DFT results

Compound & Symmetry & System & Method & Remark & Result & observed \\
\hline
third transition state in the aqueous cleavage of the Si-O bond of SiF3-OB(OH)2 (a cluster model of borosilicate glass) by OH⁻ & - & 3 further explicit waters, etchant at 1 mol/L, associative path; at this point: Si-O breaks and 3 H transfers & B3LYP-D4/C-PCM & - & Si-O distance (bond to the leaving group) 1.829 Å; magnitude of the imaginary frequency 613 cm-1 & - \\
bixbyite In2O3 & Ia-3, #206 & Be replacing In (BeIn), on the In site with 6 O neighbours at a mean 2.19 Å, net spin 2 μB at charge +1 and 1 μB at charge 0 & HISS & the same atoms are lower as another defect; this method missed its lab check & transition level above valence band (+1/0) 1.38 eV; transition level below conduction band (+1/0) 2.17 eV & - \\
single Cl-for-O substitution in a low-density model of amorphous InGaZnO4 at 4.75 g/cm³ & - & charge +1, as a chloride ion, with Cl bonded to In at 2.43 Å, Ga at 2.55 Å, In at 2.60 Å & r2SCAN & a learned potential made the glass; a lower form of another sort isn't counted & highest harmonic wavenumber of the defect's atoms, with the host held 318 cm-1; Bader charge of that Cl -0.62 e & - \\
Cu & Fm-3m & cleavage through a sheet of Ag on Cu sites in the (111) plane, 4.52 Ag per nm² or 1 per 4 primitive cells of the plane, neutral cell, cut between atomic planes 2.06 Å apart, with Ag on the relaxed surface after cleaving & r2SCAN & - & work function (of the face with Ag) 4.8 eV & - \\
atomic H adsorbed on amorphous SiO2 with 4.1 OH per nm² & - & coverage 0.69 per nm² & rev-vdW-DF2//r²SCAN+rVV10 & the same calculation in r2SCAN+rVV10 missed its lab check; one small patch, and a learned potential made the glass; the surface is metastable, as it has a lower form & adsorption energy (negative if bound) -0.11 eV; adsorption energy (against half a free H2 molecule) 2.32 eV & - \\
fcc Rh(110) surface with one Cl adatom per surface cell & - & 123 Å² surface cell & LAK + Boltzmann transport & the same calculation in r2SCAN missed its lab check & diffuseness 1 - p of electron scattering (share of drift momentum lost, 0 if specular) 0.600; added resistivity times thickness per surface of a thick film (averaged over current directions) 3.57 μΩ cm nm; added resistivity times thickness per surface of a thick film (current along [1-10]) 2.85 μΩ cm nm; added resistivity times thickness per surface of a thick film (current along [001]) 4.29 μΩ cm nm; diffuse-scattering cross-section per defect 9.5 Å²; rise in resistivity times thickness over the clean surface's, scaled to one defect per nm² 0.56 μΩ cm nm & - \\
cleavage of the Si-N bond in Si(NH2)2(OH)-NHSiH3 (Si3N4 cluster model) by aqueous HF in the presence of H3PO4 & - & 3 further explicit waters, etchant at 1 mol/L, its parts already together, associative path & ωB97M-V/SMD//B3LYP-D4 & this method missed its lab check & Gibbs energy of the product complex relative to the separated reactants (25 °C) -118.8 kJ/mol & - \\
clean (001) surface of monoclinic WO3 & - & ordered monolayer of the thiol C11H22S (R-SH → RS* + H*, R = undec-10-enyl, H* on a surface anion), 1.84 molecules per nm², 1 per cell & r²SCAN+rVV10 on rev-vdW-DF2 geometries & not checked against measurements; protons moved, so the layer isn't quite the equation's product & reaction energy per molecule (from the uncoated surface and the gas, negative if favourable) -1.76 eV & - \\
Ti5CuSb3 & P63/mcm, #193 & - & r2SCAN & - & lattice constant a 8.146 Å; lattice constant c 5.478 Å & a = 8.02, c = 5.515 Å (Hf5Sn3Cu type) \\
tetragonal P42/nmc Hf0.5Zr0.5O2 co-doped with Ta on 3.12% of cation sites and N on 1.56% of anion sites & - & stress-free, one quasi-random Zr16Hf15TaO63N cell & LDA & the same calculation in r2SCAN+rVV10 missed its lab check; functionals disagree widely & mean static permittivity (at fixed strain) 47.6; lowest principal static permittivity (at fixed strain) 19.8; middle principal static permittivity (at fixed strain) 59.6; highest principal static permittivity (at fixed strain) 63.3 & - \\
gaseous WCl5(OEt)⁻ & - & doublet, anion of: pentachloro(ethoxo)tungsten & ωB97X-D3(BJ) & - & largest Cl-W-O angle 170 degrees & - \\
amorphous InGaZnO_x (In/Ga/Zn molar ratio 2/1/3) & - & O atom (bonded to 2 In, 1 Ga and 1 Zn; 3.83 Å from the defect) at an O vacancy holding one H (charge +1; as H on metal; the missing O was bonded to 1 In and 2 Zn; nearest metals Zn at 2.0 Å, Zn at 2.2 Å, In at 2.5 Å, Zn at 3.0 Å and In at 3.1 Å) & LAK on r²SCAN geometries & such values missed their lab check; a learned potential made the glass; the sign means little, as η is near 1 & quadrupole coupling C_Q of ¹⁷O 3.03 MHz & - \\
Ga-doped wurtzite Al0.67Sc0.33N with Ga on 16.7% of cation sites & - & (0001) film at +1% biaxial strain, one quasi-random Al24Sc16Ga8N48 cell & r²SCAN+rVV10 & this method missed its lab check & optical permittivity perpendicular to c 5.18; optical permittivity along c 5.43 & - \\
Si(100)-(2×1) with 0.5 ML NH2 and 0.5 ML H (one of each on every dimer, NH2 all on one side of the row) & - & band of the wag of NH2 bonded to Si (mixed with the Si-N stretch of NH2 bonded to Si; the higher in wavenumber of 2 such; one mode per cell) at the reacting site after the step N-H* + MoO2Cl2 → N-MoO2Cl* + HCl, 1.2 nm² cell & rev-vdW-DF2 & the product may have lower forms & harmonic wavenumber 625 cm-1 & - \\
a-Al2O3 with surface OH (rearranged structure) after OH → Br exchange at 3.6 sites/nm² & - & reaction OH(surface) + HBr(g) → Br(surface) + H2O(g), 1.11 nm² cell & RPBE//r²SCAN+rVV10 & not checked against measurements; a rebuilt layer, which a real surface needn't reach; one patch of a glass that a learned potential made & mean reaction energy (from zero up to this coverage) -0.13 eV; mean reaction energy (from 1.8 per nm² up to this coverage) -0.24 eV & - \\
the gas-phase dissociative electron attachment e⁻ + chd → C6H7⁻ (SMILES [CH]1C=CC=CC1) + H & - & parent molecule: 1,3-cyclohexadiene & r²SCAN-D4//ωB97X-D3(BJ) & not checked against measurements & thermochemical threshold energy at 0 K 2.52 eV & - \\
LuZn2 & Imma & r2SCAN structure, axes a < b < c & HSE06 & - & product ρλ of resistivity and mean free path (constant mean free path, along a) 12.0 ×10⁻¹⁶ Ω m²; product ρλ of resistivity and mean free path (constant mean free path, along b) 13.4 ×10⁻¹⁶ Ω m²; product ρλ of resistivity and mean free path (constant mean free path, along c) 18.4 ×10⁻¹⁶ Ω m²; product ρλ of resistivity and mean free path (constant mean free path, from the conductivity's mean over directions) 14.2 ×10⁻¹⁶ Ω m² & - \\
clean W(110) & - & (cyclopentadienyl)tris(dimethylamido)hafnium adsorbed on a full inhibitor layer of aniline (bound by aniline → C6H6N* + ½ H2; 2.0 per nm²), less one molecule per cell,, 1.48 nm² cell & transition-state theory on rev-vdW-DF2//r²SCAN+rVV10 & not checked against measurements; with estimated vibrations & Arrhenius activation energy of molecular desorption (250 °C) 2.01 eV; log10 of the rate constant of molecular desorption in s⁻¹ (150 °C) 0.0; log10 of the rate constant of molecular desorption in s⁻¹ (250 °C) 4.6; log10 of the rate constant of molecular desorption in s⁻¹ (350 °C) 7.7 & - \\
gaseous C2F3Cl & - & name: chlorotrifluoroethylene & B2GP-PLYP-D3(BJ)//ωB97X-D3(BJ) & - & vertical ionization energy 10.05 eV; adiabatic ionization energy 9.58 eV; adiabatic electron affinity 0.23 eV & - \\
elementary step *HCl → *Cl + *H on the Hf/N-terminated (100) surface of HfN & - & - & RPBE//rev-vdW-DF2 & probably too high; no saddle, as the path falls straight to the products; a reactant or product has no intact minimum & energy of the proposed path's top relative to the gas-phase reactant -0.01 eV & - \\
gas-phase reaction Hf(NHtBu)4 → Hf(NH2)(NHtBu)3 + Me2C=CH2 & - & - & transition-state theory on r²SCAN-D4//PBE0-D3(BJ) & not checked against measurements & log10 of the high-pressure rate constant in s⁻¹ (200 °C) -17.7; log10 of the high-pressure rate constant in s⁻¹ (300 °C) -12.2; log10 of the high-pressure rate constant in s⁻¹ (400 °C) -8.4 & - \\
MoCl5 on AlN(0001), top Al atoms three-quarters NH2-terminated and one-quarter NH3-terminated & - & coverage 1.00 per nm², intact & r²SCAN+rVV10 & the gap nearly closes, so it's sensitive to the cell and method; the slab has an unscreened polarization field; at best metastable, as a reacted form is lower in r2SCAN+rVV10 & net Bader charge on the adsorbate -0.33 e; vacuum level shift on adsorption 0.62 eV; magnitude of the adsorbate's Hirshfeld spin moment 1.32 μB & - \\
(Mg, O)-codoped AlN in the layered hexagonal structure (buckling fixed at zero, 4.17% cation and 4.17% anion substitution, respectively) & - & stress-free, one quasi-random Al46Mg2N46O2 cell & r²SCAN+rVV10 & - & volume per cation site 19.50 Å³; c/a ratio 1.258 & - \\
Pd5InAs & P4/mmm, #123 & r2SCAN structure & PBEsol & - & mean Fermi velocity 6.90 ×10⁵ m/s & - \\